DFT results

With r2SCAN+rVV10, we obtain for a top Hf atom (originally bonded to 6 F; already out on the surface, 6.3 Å from its lattice site) carrying 4 OH (the surface has 4 F fewer) on fluorinated monoclinic HfO2(-111), with 18.3 F per nm² (in a rebuilt form of the surface, 1.31 nm² cell) (remark: a state is an ion pair, not a neutral adsorbed molecule; a state may be metastable; includes a rearrangement of the surface; the surface has many rebuilt forms, and lower ones may exist; the surface is metastable, as it has a lower form) a Hf Bader charge of 2.81 e, a Q_Bader(ligands, total) of -2.67 e, an outward shift of the Hf atom of -1.23 Å and a number of remaining Hf–surface bonds of 0.